Na2Li2Cl3Br [P4/mmm]; LDA (VWN); calculated Eg 4.87 eV
Mg3HgS4 (magnesium mercury sulfide) [P-43m], at 2 GPa; GW (G0W0 from PBE); calculated Eg 3.33 eV
AuBS2 [I-42d]; HSE06; calculated Eg 2.54 eV
InGa2AlP4 (indium gallium aluminum phosphide) [Pmm2]; PBEsol+D3(BJ); calculated Eg 1.45 eV
GaAl4N5 (gallium aluminum nitride) [I-4], at 10 GPa; RS-DDH; calculated Eg 5.09 eV
Sr2Au4ZnAgAl4 [C2/m]; PBEsol; calculated Eg 0.00 eV
GaB4As3PSb [P1], -2.4% uniaxial strain along [100], other dimensions held; B1WC; calculated Eg 1.53 eV
ZrWGeSi3 [P4mm]; BEEF-vdW; calculated Eg 0.00 eV